Calculated properties

BH + O⁺ + 2e⁻ channel in the electron ionization of gas-phase B(O)H
functional: ωB97M-V//ωB97X-D3(BJ)
remark: not checked against measurements; unsure, as CCSD(T) disagrees
thermodynamic threshold energy at 0 K: 23.36 eV

gas-phase dissociative ionization e⁻ + CH2(SiMe3)2 → (CH3)2SiCH2Si(CH3)3⁺ (rearranged) + CH3 + 2 e⁻, parent molecule: bis(trimethylsilyl)methane
functional: CCSD(T)//ωB97X-D3(BJ)
remark: not checked against measurements
thermodynamic threshold energy at 0 K: 9.71 eV

reaction TaOF(g) + e⁻ → TaF⁺(g) + O⁻(g) + e⁻
functional: ωB97M-V//ωB97X-D3(BJ)
remark: not checked against measurements; spin-contaminated
thermodynamic threshold energy at 0 K: 13.94 eV

gas-phase ion-pair formation e⁻ + Hf(CH2SiMe3)Cl3 → HfCl3⁻ + CH2SiMe3⁺ (rearranged) + e⁻
functional: PBE0-D3(BJ)//ωB97X-D3(BJ)
remark: not checked against measurements
thermodynamic threshold energy at 0 K: 8.69 eV

gas-phase ion-pair formation e⁻ + SiF2(NMe2) → SiF2⁻ + NMe2⁺ + e⁻
functional: PBE0-D3(BJ)//ωB97X-D3(BJ)
remark: not checked against measurements; a ground state's spin is unsure; the ion is taken intact, though it has a lower isomer
thermodynamic threshold energy at 0 K: 10.35 eV

gas-phase dissociative ionization e⁻ + Hnacnac → nacnac⁺ (rearranged) + H + 2 e⁻, parent molecule: N,N'-dimethyl-2,4-pentanediimine (enamine), nacnac: the neutral radical of the N,N'-dimethyl-2,4-pentanediiminato ligand
functional: B2GP-PLYP-D3(BJ)//ωB97X-D3(BJ)
remark: this method's mean absolute error is over its lab check's limit
thermodynamic threshold energy at 0 K: 8.22 eV

process e⁻ + InH3(OH2) → InH2(OH2)⁻ + H (DEA, gas phase, product anion as loosely associated fragments)
functional: PBE0-D3(BJ)//ωB97X-D3(BJ)
remark: not checked against measurements
thermodynamic threshold energy at 0 K: 1.45 eV

reaction SnF(NH2)(g) + e⁻ → Sn(NH2)⁺(g) + F⁻(g) + e⁻
functional: r2SCAN-D4//ωB97X-D3(BJ)
remark: not checked against measurements
thermodynamic threshold energy at 0 K: 8.67 eV

the gas-phase dissociative electron attachment e⁻ + TeHPh → TeH + Ph⁻
functional: CCSD(T)//ωB97X-D3(BJ)
remark: not checked against measurements
thermodynamic threshold energy at 0 K: 1.56 eV

gas-phase dissociative electron attachment e⁻ + GaEtCl2 → GaCl2 + C2H5⁻
functional: PBE0-D3(BJ)//ωB97X-D3(BJ)
remark: not checked against measurements
thermodynamic threshold energy at 0 K: 3.30 eV

gas-phase ion-pair formation e⁻ + MgCl(NMe2) → Mg(NMe2)⁺ + Cl⁻ + e⁻
functional: PBE0-D3(BJ)//ωB97X-D3(BJ)
remark: not checked against measurements; a ground state's spin is unsure
thermodynamic threshold energy at 0 K: 7.94 eV

dissociative electron attachment to gas-phase IrI2 yielding IrI⁻ + I
functional: r2SCAN-D4//ωB97X-D3(BJ)
remark: not checked against measurements; includes a large, rough spin-orbit shift; a ground state's spin is unsure
thermodynamic threshold energy at 0 K: 1.00 eV